Computed values

CdFe₈ (I4/mmm)
functional: PET-OMat-S (machine-learned potential)
remark: without LO-TO splitting
highest-frequency Γ mode without LO–TO splitting: 307 cm-1

NbAg₃SeTe₃ (R3m)
functional: MACE-MPA-0+D3(BJ) (machine-learned potential)
remark: without LO-TO splitting
highest-frequency Γ mode without LO–TO splitting: 256 cm-1

Pd₆Se (R3̄m)
functional: GFN1-xTB (tight binding)
remark: without LO-TO splitting
highest-frequency Γ mode without LO–TO splitting: 184 cm-1

Sn₆AuPd₃ (R3̄m)
functional: PET-OMat-S (machine-learned potential)
remark: without LO-TO splitting
highest-frequency Γ mode without LO–TO splitting: 159 cm-1